DFT results

Within SevenNet-l3i5 (machine-learned potential), the (001) surface of Sr2TcO4 (space group I4/mmm) (12.8 Å film) is found to have a γ_surf of 0.62 J m-2.
P substituting for Si (site 3 of 4) in GeSi3 (space group P-4m2) (1 in 24) was studied in PBEsol, where its substitution energy equals 0.13 eV.
Within N12, a Sn(Ti) center in Ni3Sn-type InTi3 (site fraction 1/18) is found to have a density of electronic states g(E) within roughly 0.4 eV on either side of the Fermi level of 1.305 states/eV per atom.
intermetallic Co2In3AgCu4 (space group Amm2, orthorhombic) was studied in TM, where its calculated energy band gap equals 0.00 eV.
Within r2SCAN, Ta substituting for Y (next to 10 Ga and 3 Ni) in Y2RuNiGa4 (space group Amm2) (1 in 8) is found to have a substitution energy of 1.93 eV.
intermetallic YbHg2 (space group P6/mmm, hexagonal) was studied in GAM, where its density of electronic states g(E) within roughly 0.2 eV on either side of the Fermi level equals 0.567 states/eV per atom and its average electron speed at the Fermi level equals 5.644 10⁵ m/s.
The (100) surface plane of potassium bismuth oxide (KBiO2) (space group C2/c, monoclinic) (t_film = 15.9 Å) was studied in TPSS, where its valence band maximum below the vacuum level equals 5.13 eV.
Within r2SCAN+SOC, sodium thorium silver selenide (Na2ThAg2Se4) (space group C2/m, monoclinic) (remark: doubtful: it includes the strain energy of another functional's geometry) is found to have a formation enthalpy of -1.20 eV/atom.
Within LDA, the (11-20) surface plane of lithium thallium gallium fluoride (LiTl2GaF6) (space group P-3m1, trigonal) (t_film = 8.8 Å) is found to have a calculated energy band gap of 4.82 eV.
Within r2SCAN, a (010) film of CaMg5Sn6 (about 14 Å thick ({110} on the underlying tetragonal axes)) is found to have a work function Φ of 3.76 eV.
An As(V) center in L12 Pt3V (with 12.5% arsenic) was studied in r2SCAN, where its cell parameter a equals 3.910 Å, its average of the 12 shortest interatomic distances from the doping site equals 2.806 Å and its atomic volume change ΔΩ/Ω0 equals 0.719 %.
The (111) surface plane of uranium silicide (USi3) (space group Pm-3m, cubic) (t_film = 11.5 Å) was studied in PBEsol, where its γ_surf equals 1.76 J m-2.